compound; case; functional; remark; result
gas-phase reaction SiCl3N(C(CH3)(NCH3))(CH3) → SiCl3N(C(CH3)(N))(CH3) + CH3; -; PBE0-D3(BJ); not checked against measurements; "reaction enthalpy at 298 K 355.4 kJ/mol; reaction entropy at 298 K and 1 bar 169 J/(mol K)"
the gas-phase reaction AsH2(vinyl) → AsH + C2H4; -; CCSD(T)//PBE0-D3(BJ); not checked against measurements; reaction enthalpy at 298 K 124.4 kJ/mol
gas-phase protolysis Rh(C2H4)2(acac) + HCl → Rh(C2H4)2Cl + Hacac; Hacac: acetylacetone (enol), acac: acetylacetonate; r2SCAN-D4//ωB97X-D3(BJ); the same calculation in ωB97M-V missed its lab check on transition metals' reaction enthalpies; reaction enthalpy at 298 K 56.9 kJ/mol
vapor-phase abstraction reaction of GeH₄ with chlorine atoms producing GeH₃ and HCl; -; ωB97M-V//ωB97X-D3(BJ); -; "reaction enthalpy at 298 K -76.5 kJ/mol; Gibbs energy of reaction at 100 °C and 1 bar -89.3 kJ/mol; Gibbs energy of reaction at 200 °C and 1 bar -92.8 kJ/mol; Gibbs energy of reaction at 300 °C and 1 bar -96.2 kJ/mol; Gibbs energy of reaction at 400 °C and 1 bar -99.6 kJ/mol"